Task: estimate the DFT (PBE) result for alpha-GeTe [#160] (+0.75% biaxial strain in the (0001) plane) (remark: doubtful).
Answer: hole conductivity effective mass (directional harmonic mean) 0.143 m_0
When GeTe (R3m) is measured, the hole mass is 0.3 m_e (2e+20 carriers per cm³, density-of-states).

Q: What does TASK give for HgZnSn2O6 [R3] (+2.4% biaxial strain in the (0001) plane) (remark: doubtful)?
A: The hole conductivity effective mass (directional harmonic mean) is 3.819 m_0.

Q: What does PBEsol+D3(BJ)-ATM give for Ca2H3PO6 [#189] (remark: doubtful)?
A: The hole conductivity effective mass (directional harmonic mean) is 1.457 m_0.

Q: What does GFN1-xTB (tight binding) give for beta-SiC?
A: The hole conductivity effective mass (directional harmonic mean) is 0.725 m_0.
Experimentally, it has a hole mass of 0.45 m_e (3C).

Q: What does DFT (PBEsol) give for Ba2SrZr3O9 [#123] (remark: doubtful)?
A: The hole conductivity effective mass (directional harmonic mean) is 1.282 m_0.

Task: estimate the PBEsol+D3(BJ) result for InGaSe2 [R3m].
Answer: hole conductivity effective mass (directional harmonic mean) 0.136 m_0

Q: What does DFT-LDA give for a 2D form of BiCl3 (+1.6% uniaxial strain in its plane, at right angles to a shortest lattice vector) (remark: doubtful)?
A: The hole conductivity effective mass (directional harmonic mean) is 2.843 m_0.

Q: What does optB88-vdW give for Na2YAuCl6 [#225] (at 4 GPa)?
A: The hole conductivity effective mass (directional harmonic mean) is 0.671 m_0.

Task: estimate the r²SCAN+SOC result for YB3O6 [#72] (+2.4% biaxial strain in the (100) plane, other dimensions held).
Answer: hole conductivity effective mass (directional harmonic mean) 2.224 m_0, strain energy Es 15.37 meV per atom and mean in-plane stress σ∥ (positive = tensile) 9.842 GPa

Q: What does DFT-LDA give for In2AlGaMg2O8 [#6] (remark: doubtful)?
A: The hole conductivity effective mass (directional harmonic mean) is 4.810 m_0.

Task: estimate the DFT (PBE) result for In5Al2PAs6 [#44].
Answer: hole conductivity effective mass (directional harmonic mean) 0.070 m_0

Task: estimate the DFT (PBEsol) result for Ge3Si3N8 [#6].
Answer: hole conductivity effective mass (directional harmonic mean) 1.259 m_0

Task: estimate the SCAN result for KAgI2 [#164].
Answer: hole conductivity effective mass (directional harmonic mean) 0.866 m_0

Q: What does DFT (PBEsol) give for MgSnO2 [#11] (+1% uniaxial strain along [010])?
A: The hole conductivity effective mass (directional harmonic mean) is 1.203 m_0, the strain energy Es is 0.128 meV per atom and the tension-positive uniaxial stress is 0.437 GPa.

Task: estimate the DFT-LDA result for GaAlO3 [#8] (-3% biaxial strain in the (010) plane, other dimensions held) (remark: doubtful).
Answer: hole conductivity effective mass (directional harmonic mean) 3.528 m_0

Q: What does vdW-DF-cx give for KCaCO3F [#187] (remark: doubtful)?
A: The hole conductivity effective mass (directional harmonic mean) is 1.582 m_0.

Task: estimate the mBJ result for Ge5Si [Imm2] (-0.75% biaxial strain in the (001) plane).
Answer: hole conductivity effective mass (directional harmonic mean) 0.145 m_0

Q: What does r2SCAN meta-GGA give for NaLiNb2O6 [#146] (-2% biaxial strain in the (0001) plane)?
A: The hole conductivity effective mass (directional harmonic mean) is 2.318 m_0.

Q: What does DFT (PBEsol) give for ScAl3O6 [#146]?
A: The hole conductivity effective mass (directional harmonic mean) is 1.181 m_0.

Q: What does optB88-vdW give for WMoS4 [#187]?
A: The hole conductivity effective mass (directional harmonic mean) is 0.671 m_0.

Task: estimate the DFT (PBEsol) result for CuGaW2O8 [#3] (+0.75% biaxial strain in the (100) plane) (remark: doubtful).
Answer: hole conductivity effective mass (directional harmonic mean) 3.027 m_0

Q: What does DFT (PBE) give for ZrSi5N8 [#6] (on the lattice of GeSi5N8)?
A: The hole conductivity effective mass (directional harmonic mean) is 1.253 m_0.

Q: What does DFT (PBEsol) give for Sc2InGaY2N6 [#5]?
A: The hole conductivity effective mass (directional harmonic mean) is 0.613 m_0.

Task: estimate the DFT (PBE) result for Al3GaSb2As2 [#35] (+2.4% biaxial strain in the (001) plane).
Answer: hole conductivity effective mass (directional harmonic mean) 0.116 m_0